DFT results

HSE06 predicts that I-copper(I) tetrathiomolybdate in I4̄2m, No. 121 has a calculated direct gap E_g^dir of 2.26 eV and a calculated E_g^SOC of 1.88 eV.
HSE06 gives C₈H₂₃AgN₂O₅ in P1̄, No. 2 a calculated direct gap E_g^dir of 5.14 eV and a calculated E_g^SOC of 5.10 eV.
HSE06 predicts that Na3U2NpN6 in C2/m has a calculated direct gap E_g^dir of 1.41 eV.
HSE06 predicts that CaSc₂Te₄ in Imma, No. 74 has a calculated direct gap E_g^dir of 0.87 eV, a calculated E_g^SOC of 0.56 eV and a calculated direct band gap with SOC of 0.56 eV.